Computed values

* H3PO4-promoted hydrolysis by water of the Si-O bond of a Si(CH2Cl)(CH3)2-OSiH3 model cluster (silylated oxide or low-k film), aqueous, 3 additional explicit water molecules, 1 M etchant, direct pathway without adduct formation: r2SCAN-D4/SMD//B3LYP-D4 (remark: this method missed its lab check; the change with temperature is unreliable) log10 of the reaction rate per bond in 1/s from the Eyring equation at 80 °C with 1 M etchant -3.9, log10 of the reaction rate per bond in 1/s from the Eyring equation at 160 °C with 1 M etchant -2.6
* α-quartz SiO2 (P3221), Hf on Si's site next to Zr on Si's site, in its lowest form at each charge: DD-r2SCAN (remark: the pair may not be bound; depends on the cell's size; not checked against measurements) pressure coefficient of the energy separation from the VBM up to the (+1/0) level 135 meV/GPa, pressure coefficient of the (+1/0) transition level relative to the conduction band, as depth below the CBM -6 meV/GPa
* antiparallel bilayer of Bi2Te3 in AbCaB CbAcB stacking, stacking notation starts at the bottom, capitals mark anions: r2SCAN+rVV10 (remark: not checked against measurements) potential step (top vacuum minus bottom vacuum) 46.4 mV, ΔV (electrostatic potential averaged over atomic sites, top layer − bottom layer) 45.4 mV, electron transfer between the layers (positive when the upper layer gains electrons) -1.54 ×10¹² cm⁻²
* wurtzite AlN with Ga on 4.17% of the cation sites and Gd on 4.17% of the cation sites, stress-free, one quasi-random Al44Ga2Gd2N48 cell, uniform polarization reversal through the layered hexagonal structure: r2SCAN (remark: not checked against measurements) activation barrier for ferroelectric switching 256.2 meV per formula unit, reaction energy of polarization switching, E_final − E_initial, without dopant rearrangement 0.9 meV per formula unit
* pristine (-111) facet of m-HfO2, C atom (in C3H9OSi; bonded to 3 H and Si; C-Si 1.86 Å; one of 2 alike) of reacted SiMe3(OH) (split into C3H9OSi (on Hf) and H (on O)), adsorption density 0.76 nm⁻²: r2SCAN ΔSCF on r2SCAN+rVV10 geometries (remark: not checked against measurements; other products may be lower) core-level C 1s binding-energy shift (relative to C bonded to 3 H and Si in gaseous SiMe3(OH)) -0.94 eV, initial-state part of the C 1s shift (relative to C bonded to 3 H and Si in gaseous SiMe3(OH)) 0.06 eV, final-state (screening) part of the C 1s shift (relative to C bonded to 3 H and Si in gaseous SiMe3(OH)) -1.00 eV
* 4H-SiC(000-1), with one H on each top C atom, after replacing 9.2 H per nm² by Br, removal of one surface atom as SiBr(g), 0.98 nm² cell: HSE06//r2SCAN+rVV10 (remark: not checked against measurements; a rebuilt layer, which a real surface needn't reach; an upper bound; on the hexagonally stacked one of this polytype's two terraces) lowest removal energy found among the sites, with any ligands supplied by the surface 4.70 eV
* gallium vacancy near the heterointerface of pseudomorphic Al0.25Ga0.75N grown on GaN(0001), 4.2 Å into Al0.25Ga0.75N from interface 1, Ga-face (0001) GaN against Al0.25Ga0.75N, site bonded to 4 N: TASK (remark: one site in one model; the defect moves or rebonds away from this site; not converged with the cell's size; a broken-symmetry spin state; the same calculation in HSE06 missed its lab check) effective correlation energy U_eff at charge state +2 -0.84 eV
* beta-gallium oxide (No. 12), P-on-O substitution, O sublattice position coordinated by 3 Ga atoms, mean separation 1.87 Å, total spin magnetization 1 μB (charge state +2), 0 μB (charge state +1), metastable state of the +2 defect: DD-r2SCAN (remark: one charge is never the lowest (negative U); such values missed their lab check) vertical emission energy for radiative capture of an electron by the defect in charge state +2 2.54 eV, vertical absorption energy for exciting an electron from the defect at charge +1 to the conduction band 4.92 eV
* alpha-Al2O3 (R-3c), Zn on Al's site next to interstitial H, net spin 0 μB at charge 0 and 1 μB at charge -1, in a metastable form at charge 0: HISS (remark: one charge is never the lowest (negative U); this method missed its lab check) acceptor level (0/-1) above Ev 7.10 eV, acceptor level (0/-1) below Ec 2.34 eV
* H2 adsorbed on Rh(111) with an F precoverage of 11.9 nm⁻², in-plane cell area 1.01 nm²: rev-vdW-DF2 (remark: a rough estimate, and no saddle) ΔE_pen of the molecule through the layer, relative to the free gas-phase molecule 0.21 eV
* reaction VOCl3 + (CH3)2NNH2 → VO(CH3N(CH3)NH)Cl2 + HCl in the gas phase: ωB97X-D3(BJ) reacting V-Cl bond length in reactant 1 2.12 Å, Mayer bond order (MBO) of the reactive V–Cl bond in the first reactant 1.12, Hirshfeld stockholder charge of the first reactant's vanadium atom 0.45 e, reacting H-N bond distance in reactant 2 1.01 Å, Mayer's bond order for the reacting hydrogen-nitrogen bond in the second-listed reactant 0.99
* otherwise Cl-covered Ge(001)-2×1, reaction I* + H* → HI(g) (recombinative desorption) at the two atoms of one dimer (Ge-I and Sn-H), 2.56 nm² cell: transition-state theory on rev-vdW-DF2//r2SCAN+rVV10 (remark: r2SCAN+rVV10 missed its lab check on barriers; the products lie above the transition state) decadic logarithm of the kinetic constant for passing over the barrier, k in s⁻¹, at 300 °C 5.7, decadic logarithm of the kinetic constant for passing over the barrier, k in s⁻¹, at 400 °C 6.8, decadic logarithm of the kinetic constant for passing over the barrier, k in s⁻¹, at 500 °C 7.6
* Ta self-diffusion along the Σ3 (112)[1-10] symmetric tilt grain boundary in bcc Ta: PBEsol (remark: the same calculation in r2SCAN missed its lab check) Ea along [1-10], with any defect formation energy included 3.48 eV, Ea along [11-1], with any defect formation energy included 3.15 eV, activation energy in the easiest direction minus the bulk value -0.69 eV
* rock-salt TiN (Fm-3m), Mn migration by the vacancy mechanism, path: the lowest for long-range travel, on Ti's site, paired with a vacancy of Ti: PBEsol (remark: not checked against measurements) E_mig 3.34 eV
* hydroxylated hexagonal La2O3(0001), with 10.0 OH per nm², O atom (in C7H12NOZr; bonded to H and Zr; accepting 2 H bonds from O) of the adsorbed product of the step O-Zr(C5H5)(NMe2)2* + H2O → O-Zr(C5H5)(NMe2)(OH)* + HNMe2 (earlier: ZrCp(NMe2)3 binds at O-H and loses NMe2 as HNMe2), coverage 0.83 per nm²: PBEsol ΔSCF on r2SCAN+rVV10 geometries (remark: not checked against measurements; one of several forms of this termination; the surface is metastable, as it has a lower form; the product may have lower forms; a little less sure, as it converged slowly) O 1s CLS relative to O coordinated to 2 H in an isolated H2O molecule -5.28 eV
* AlIr (No. 221), Mo-on-Al substitution: RPBE on r2SCAN geometries (remark: not checked against measurements) defect formation energy of dissolved Mo, chemical potentials fixed by bulk Mo and bulk Al 3.40 eV
* bixbyite indium oxide, H–N complex (H_i–N_O), total magnetic moment 0 μB for q = +2 and 1 μB for q = +1, metastable configuration at q = +2: DD-r2SCAN (remark: one charge is never the lowest (negative U); a lower electronic state was found; one vibration describes it poorly; the host also self-traps holes; such barriers missed their lab check, and real ones can be far lower) classical hole capture barrier at charge +1 from the configuration coordinate diagram 0.27 eV
* cyclo[CH(SiI2)CHCHCHCH](ads) → C5H5(ads) + SiI2(ads) over Co/Si-terminated CoSi2 (110): harmonic transition-state theory on r2SCAN+rVV10//rev-vdW-DF2 (remark: the same calculation in rev-vdW-DF2 missed its lab check on barriers; further bonds break past the saddle) log10 of the rate constant of the forward reaction in s⁻¹ at 200 °C 5.2, log10 of the rate constant of the forward reaction in s⁻¹ at 300 °C 6.6, log10 of the rate constant of the forward reaction in s⁻¹ at 400 °C 7.5
* one P atom on free-standing monolayer h-BN with a four-atom hole (one N and its three neighbours) whose 6 rim atoms are replaced by O, at the transition state for permeation: rev-vdW-DF2 on r2SCAN+rVV10 geometries total magnetic moment 1 μ_B
* vacant O site near the interface of SiO2 on 4H-SiC (0001) and (000-1), 3.5 Å into the amorphous SiO2 from interface 1, the Si face, (0001), of 4H-SiC against SiO2, total charge 0, reaction: Si-Si + NH3 → Si-NH2 + H-Si: HISS + transition-state theory with a kT/h prefactor (remark: one path at one site in one model; the bonds that change differ from those named; more than one step, with one saddle converged; not checked against measurements) common logarithm of the forward rate coefficient in s⁻¹, with zero-point correction, at 125 °C -36.0, common logarithm of the forward rate coefficient in s⁻¹, with zero-point correction, at 400 °C -15.8, decadic logarithm of the ZPVE-corrected rate constant of the reverse reaction in s⁻¹ at 125 °C -44.7, decadic logarithm of the ZPVE-corrected rate constant of the reverse reaction in s⁻¹ at 400 °C -20.9
* WCl6* dissociation into WCl5* and Cl* on the Si-terminated (112) surface of tetragonal WSi2 with 18.5 preadsorbed W atoms per nm², in-plane cell area 1.24 nm²: harmonic transition-state theory on RPBE//rev-vdW-DF2 (remark: the layer is metastable; only an estimate, as no saddle converged) log10 of the probability of reaction per surface impingement from the gas at 300 °C 0.0
* H-covered Si(110) surface, apart from the reacting sites, reaction SiH3Cl(g) → SiH2Cl* + H* (dissociative adsorption) at two top atoms that face each other across a trough (bare Si and bare Si), A = 1.25 nm² per surface cell: r2SCAN+rVV10 r(Si-Si), bond formed, in the product geometry 2.36 Å, interatomic distance of the newly created H-Si bond in the reaction product 1.49 Å
* H2SO5 oxidation of the Si–H bond of the Si model cluster Si(SiH3)(OH)2–H in water, single-step oxidation, alternative to the lowest path found, 3 added explicit waters, 1 M preassembled etchant: LC-ωPBE-D3(BJ)/SMD//B3LYP-D4 (remark: this method missed its lab check) effective activation Gibbs energy at 25 °C (maximum rise above the lowest preceding minimum, reactants included) 146.7 kJ mol⁻¹
* overlayer of Al2O3 on (001)-oriented In0.5Ga0.5As terminated by arsenic atoms, O atom (bonded to 3 Al at 1.80 to 1.84 Å; 3.0 Å from the defect's centre; 1.8 Å into the amorphous Al2O3 from the interface) at an As dangling bond (backed by one Al, one Ga and one In) with O in place of the As (charge 0; 0.7 Å into the In0.5Ga0.5As from the interface) in a stack: HSE06 (remark: one small model of the interface; the alloy is an ordered stand-in) oxygen partial atomic charge (IAO scheme, ground state) -0.89 e